{"compound": "SrSn₄(PO₄)₆", "space_group": "R3̄", "method": "r2SCAN meta-GGA", "mean atomic volume [Å³ per atom]": 13}
{"compound": "Sc₃RuGa₂Al₃", "space_group": "P6̄2m", "method": "r2SCAN meta-GGA", "shear modulus [GPa]": 70.5, "modulus of elasticity [GPa]": 173, "Poisson's ratio": 0.23, "mass density [g/cm³]": 4.79, "bulk modulus under hydrostatic loading [GPa]": 106, "universal anisotropy index A^U": 0.18}